DFT results

gallium vanadium carbide (GaVC2) [P6_3mc], (10-10) surface, 14.3 Å thick film; PBE; mean distance to the nearest neighbour: 1.906 Å; distance between the film's outermost nuclei: 13.36 Å; shortest distance between two atoms: 1.721 Å
(110) B2 MgAu surface [Pm-3m], 4.6 Å thick film; PBEsol; mean distance to the nearest neighbour: 2.789 Å; distance between the film's outermost nuclei: 2.481 Å; shortest distance between two atoms: 2.789 Å
(001) RbSO2F surface [P2_1/m], 6.8 Å thick film; PBEsol; mean distance to the nearest neighbour: 1.826 Å; distance between the film's outermost nuclei: 4.896 Å; shortest distance between two atoms: 1.483 Å
(100) intermetallic Na2Au3 surface [Immm], 9.5 Å thick film; PBE; mean distance to the nearest neighbour: 2.842 Å; distance between the film's outermost nuclei: 7.151 Å; shortest distance between two atoms: 2.675 Å
1T-PtSe2, two-dimensional (2D) nanosheet, 2L; PBE+D3(BJ); mean distance to the nearest neighbour: 2.518 Å; height between the outermost atoms: 7.606 Å; mean spacing of the layers: 4.983 Å
tantalum titanium silicide (TaTiSi2) [R-3m], (11-20) surface, 5.4 Å thick film; PBEsol; mean distance to the nearest neighbour: 2.483 Å; distance between the film's outermost nuclei: 3.936 Å; shortest distance between two atoms: 2.385 Å
(11-20) Sn2GeSeTe2 surface [P3m1], 4.3 Å thick film; PBE; mean distance to the nearest neighbour: 2.791 Å; distance between the film's outermost nuclei: 2.110 Å; shortest distance between two atoms: 2.580 Å
zinc-blende AlP [F-43m], (110) surface, 5.8 Å film; PBEsol; mean distance to the nearest neighbour: 2.341 Å; distance between the film's outermost nuclei: 4.240 Å; shortest distance between two atoms: 2.322 Å
tungsten carbide (WC) [Cmcm], (001) surface, 7.4 Å thick film; PBEsol; mean distance to the nearest neighbour: 2.041 Å; distance between the film's outermost nuclei: 5.936 Å; shortest distance between two atoms: 1.988 Å
lithium tantalum niobium oxide (Li2TaNbO6) [R-3], (11-20) surface, 7.8 Å thick film; PBE; mean distance to the nearest neighbour: 1.909 Å; distance between the film's outermost nuclei: 7.148 Å; shortest distance between two atoms: 1.778 Å
(100) theta-Al2O3 surface, 17.0 Å thick film; LDA; mean distance to the nearest neighbour: 1.778 Å; distance between the film's outermost nuclei: 15.22 Å; shortest distance between two atoms: 1.741 Å
SrHfZn2 [P4/mmm], (110) surface, 9.8 Å film; PBE; mean distance to the nearest neighbour: 2.902 Å; distance between the film's outermost nuclei: 8.914 Å; shortest distance between two atoms: 2.722 Å
(001) Ruddlesden-Popper Sr2MnO4 surface, 6.3 Å thick film; PBE (remark: not the ground state); mean distance to the nearest neighbour: 2.126 Å; distance between the film's outermost nuclei: 3.885 Å; shortest distance between two atoms: 1.918 Å
(11-20) In2PSb surface [P3m1], 4.3 Å thick film; LDA; mean distance to the nearest neighbour: 2.539 Å; distance between the film's outermost nuclei: 3.141 Å; shortest distance between two atoms: 2.466 Å
(100) intermetallic Pd2Ni3 surface [C2/m], 11.0 Å thick film; PBEsol; mean distance to the nearest neighbour: 2.488 Å; distance between the film's outermost nuclei: 9.980 Å; shortest distance between two atoms: 2.454 Å
AgPS3 [C2/m], (110) surface, 17.0 Å film; PBE; mean distance to the nearest neighbour: 2.144 Å; distance between the film's outermost nuclei: 14.81 Å; shortest distance between two atoms: 1.989 Å
HfSSe [P-3m1], two-dimensional (2D) nanosheet, 4L; PBE+D3(BJ); mean distance to the nearest neighbour: 2.580 Å; height between the outermost atoms: 20.80 Å; mean spacing of the layers: 5.894 Å
tantalum niobium arsenide (TaNbAs4) [Cm], (010) surface, 10.1 Å thick film; r2SCAN; mean distance to the nearest neighbour: 2.563 Å; distance between the film's outermost nuclei: 8.777 Å; shortest distance between two atoms: 2.445 Å
(001) orthorhombic Ti3Sn surface, 9.5 Å thick film; PBE; mean distance to the nearest neighbour: 2.792 Å; distance between the film's outermost nuclei: 7.701 Å; shortest distance between two atoms: 2.758 Å
scandium aluminum nitride (Sc2AlN3) [Immm], (001) surface, 4.6 Å thick film; PBEsol; mean distance to the nearest neighbour: 2.082 Å; distance between the film's outermost nuclei: 2.898 Å; shortest distance between two atoms: 2.057 Å
(100) PtNiGeSi surface [Pmn2_1], 3.5 Å thick film; PBEsol; mean distance to the nearest neighbour: 2.362 Å; distance between the film's outermost nuclei: 2.928 Å; shortest distance between two atoms: 2.322 Å
TaWS2Te2 [Cm], two-dimensional (2D) nanosheet, 2L; r2SCAN+D3(BJ); mean distance to the nearest neighbour: 2.530 Å; height between the outermost atoms: 9.848 Å; mean spacing of the layers: 6.474 Å
cadmium copper selenide (CdCuSe2) [R3m], (11-20) surface, 4.0 Å thick film; PBEsol; mean distance to the nearest neighbour: 2.350 Å; distance between the film's outermost nuclei: 2.949 Å; shortest distance between two atoms: 2.270 Å
(100) Ni4GeSi surface [Pmn2_1], 3.7 Å thick film; PBEsol; mean distance to the nearest neighbour: 2.359 Å; distance between the film's outermost nuclei: 2.404 Å; shortest distance between two atoms: 2.291 Å
tantalum niobium carbide (TaNbC2) [R-3m], (11-20) surface, 9.4 Å thick film; LDA; mean distance to the nearest neighbour: 2.142 Å; distance between the film's outermost nuclei: 7.824 Å; shortest distance between two atoms: 2.061 Å
Ba2HfO4 [I4/mmm], (001) surface, 6.8 Å film; PBE; mean distance to the nearest neighbour: 2.324 Å; distance between the film's outermost nuclei: 4.177 Å; shortest distance between two atoms: 2.089 Å
rock-salt ScP [Fm-3m], (001) surface, 10.6 Å film; PBE; mean distance to the nearest neighbour: 2.617 Å; distance between the film's outermost nuclei: 8.133 Å; shortest distance between two atoms: 2.576 Å
3R-WS2 [R3m], sheet, 3 layers; r2SCAN+D3(BJ); mean distance to the nearest neighbour: 2.405 Å; height between the outermost atoms: 15.54 Å; mean spacing of the layers: 6.208 Å
(11-20) CuGaSSe surface [P3m1], 3.9 Å thick film; PBEsol; mean distance to the nearest neighbour: 2.276 Å; distance between the film's outermost nuclei: 2.787 Å; shortest distance between two atoms: 2.263 Å
(001) Cd2P3I surface [C2/c], 11.1 Å thick film; r2SCAN; mean distance to the nearest neighbour: 2.475 Å; distance between the film's outermost nuclei: 10.26 Å; shortest distance between two atoms: 2.149 Å
(0001) omega-phase Hf surface, 7.1 Å thick film; LDA; mean distance to the nearest neighbour: 2.832 Å; distance between the film's outermost nuclei: 5.734 Å; shortest distance between two atoms: 2.806 Å
indium aluminum arsenide (InAl2As3) [I-4m2], (100) surface, 4.1 Å thick film; LDA; mean distance to the nearest neighbour: 2.421 Å; distance between the film's outermost nuclei: 2.785 Å; shortest distance between two atoms: 2.377 Å